PBEsol predicts that ScFeNiGe2 (I-4m2) has an electronic density of states near the Fermi level (within about 0.2 eV) of 0.648 states/eV per atom. optB86b-vdW gives FeCo2PtNi4 (Pmmm) an electronic density of states near the Fermi level (within about 0.2 eV) of 1.110 states/eV per atom, a spin polarization ratio near the Fermi energy of -66.19 % and a largest single-site spin moment (m_max) of 2.685 Bohr magnetons. MS-PBEl gives Ti2CrIr2CuGa2 (P-4m2) an electronic density of states near the Fermi level (within about 0.2 eV) of 0.441 states/eV per atom, a spin polarization ratio near the Fermi energy of -30.72 % and a largest single-site spin moment (m_max) of 1.850 Bohr magnetons. HSE06 predicts that Li7Au2 (P-31m) has an electronic density of states near the Fermi level (within about 0.2 eV) of 0.282 states/eV per atom. r2SCAN gives CdAuSn (F-43m) an electronic density of states near the Fermi level (within about 0.2 eV) of 0.303 states/eV per atom and a mean magnitude of the group velocity on the Fermi surface of 11.26 10⁵ m/s. PBEsol predicts that Cu3AuSn6 (R-3m) (-3% uniaxial strain parallel to [0001]) has an electronic density of states near the Fermi level (within about 0.2 eV) of 0.397 states/eV per atom, a strain energy per atom of 4.673 meV per atom and a σ (uniaxial, tension positive) of -2.341 GPa. PBEsol gives TiAgGa (P6_3/mmc) (biaxial ε∥ = +1.5%, (0001) plane) an electronic density of states near the Fermi level (within about 0.2 eV) of 0.868 states/eV per atom and an average in-plane normal stress (+ tensile, − compressive) of 3.847 GPa. r2SCAN+rVV10 gives MoPt2S6 (C2/m) (on the lattice of MoPt2Se6) an electronic density of states near the Fermi level (within about 0.2 eV) of 0.213 states/eV per atom, a spin polarization ratio near the Fermi energy of 79.07 % and a largest single-site spin moment (m_max) of 1.768 Bohr magnetons. PBEsol gives In2Se (Fmm2) (at 1.5 GPa) an electronic density of states near the Fermi level (within about 0.2 eV) of 0.352 states/eV per atom and a mean magnitude of the group velocity on the Fermi surface of 7.434 10⁵ m/s. r2SCAN predicts that Mg4IrPtAl2 (P-6m2) (biaxial ε∥ = +2%, (0001) plane) has an electronic density of states near the Fermi level (within about 0.2 eV) of 0.487 states/eV per atom and an average in-plane normal stress (+ tensile, − compressive) of 4.096 GPa. r2SCAN predicts that RhCo3O (Pm-3m) has an electronic density of states near the Fermi level (within about 0.2 eV) of 1.024 states/eV per atom, a spin polarization ratio near the Fermi energy of -80.76 % and a largest single-site spin moment (m_max) of 1.865 Bohr magnetons. PBEsol predicts that In2SnGeS4 (P2/m) has an electronic density of states near the Fermi level (within about 0.2 eV) of 0.413 states/eV per atom. PBEsol gives Ge2Sn3C3 (Pm) (-0.75% uniaxial strain along [100]) an electronic density of states near the Fermi level (within about 0.2 eV) of 0.071 states/eV per atom, a strain energy per atom of 0.380 meV per atom and a σ (uniaxial, tension positive) of -0.865 GPa. r2SCAN gives ScRh2PtB (P4/mmm) an electronic density of states near the Fermi level (within about 0.2 eV) of 0.052 states/eV per atom. r2SCAN gives V3PdN (Pm-3m) an electronic density of states near the Fermi level (within about 0.2 eV) of 0.912 states/eV per atom, a Hill-averaged shear modulus GH of 98.56 GPa, a Hill Young's modulus EH of 261.0 GPa, a C11 of 391.8 GPa, a C12 of 175.1 GPa and a C44 of 92.53 GPa. AM05 gives Ca2MgPt4Ge3 (P-4m2) an electronic density of states near the Fermi level (within about 0.2 eV) of 0.564 states/eV per atom. LDA gives TiIr2Ga (I4/mmm) (-3% uniaxial strain along [001], other dimensions held) an electronic density of states near the Fermi level (within about 0.2 eV) of 0.251 states/eV per atom and a mean magnitude of the group velocity on the Fermi surface of 6.884 10⁵ m/s. WC gives Y3PdMg2 (P4/mmm) an electronic density of states near the Fermi level (within about 0.2 eV) of 0.885 states/eV per atom. MS-PBEl predicts that MgRh4Al3 (Cmmm) (biaxial ε∥ = +0.5%, (001) plane) has an electronic density of states near the Fermi level (within about 0.2 eV) of 0.173 states/eV per atom. PBEsol gives NbRuCo4 (F-43m) an electronic density of states near the Fermi level (within about 0.2 eV) of 1.361 states/eV per atom, a spin polarization ratio near the Fermi energy of -40.64 %, a Hill-averaged shear modulus GH of 108.4 GPa, a Hill Young's modulus EH of 282.6 GPa, a C11 of 373.5 GPa and a C12 of 172.8 GPa. r2SCAN gives PtNiAl2 (I-4m2) an electronic density of states near the Fermi level (within about 0.2 eV) of 0.227 states/eV per atom, a mean magnitude of the group velocity on the Fermi surface of 8.146 10⁵ m/s, a Hill-averaged shear modulus GH of 54.78 GPa, a Hill Young's modulus EH of 149.9 GPa, a relative energy vs. the Fm-3m polymorph of 53.32 meV per atom and an isotropic Poisson ratio (VRH) of 0.368. r2SCAN gives Mg2Ni2Al (Immm) an electronic density of states near the Fermi level (within about 0.2 eV) of 0.422 states/eV per atom. PBEsol predicts that VMo2S4 (C2/m) has an electronic density of states near the Fermi level (within about 0.2 eV) of 0.569 states/eV per atom, a spin polarization ratio near the Fermi energy of -11.99 % and a largest single-site spin moment (m_max) of 1.112 Bohr magnetons. PBEsol predicts that MnFe3Co2 (Pm) (remark: doubtful) has an electronic density of states near the Fermi level (within about 0.2 eV) of 1.154 states/eV per atom.